First-principles data

crystal	space group	theory	mean bond length between the Pd site and its 12 nearest neighbours [Å]
Ag5PdSn2	Pm, monoclinic	DFT-PBEsol	2.909